arsenic triselenide (No. 12), Mn interstitial defect (Mn_{i})
functional: DD-RSH-CAM
remark: this charge state isn't settled
nearest-neighbour distance dNN of Mn (neighbour: Se), charge +2: 2.68 Å
nearest-neighbour distance dNN of Mn (neighbour: Se), charge -1: 2.51 Å